Q: What does r2SCAN+D4 give for (H2O2)(Cl2)2 in P21/c?
A: The net magnetization is 0.0 μB/atom.

Q: What does DFT (r2SCAN) give for BaV3S6I2 in P321 (remark: the magnetic order is undecided)?
A: The net magnetization is 0.2 μB/atom.

Task: estimate the DFT (r2SCAN) result for RbNiBr3 in P63/mmc.
Answer: net magnetization 0.0 μB/atom

Task: estimate the r2SCAN+D4 result for Si3BrCl6 in R-3.
Answer: net magnetization 0.0 μB/atom